{"compound": "decomposition of the NO adsorbate to N and O adatoms on silicon-terminated tetragonal WSi₂(112)", "method": "rev-vdW-DF2", "remark": "the surface itself rearranges", "N-O bond length in the transition state (breaking bond) [Å]": 1.80, "imaginary frequency of the transition state (magnitude, rigid slab) [cm-1]": 387, "net Bader charge on the adsorbate in the activated complex [e]": -2.57, "zero-point energy correction to the forward activation energy [eV]": -0.04}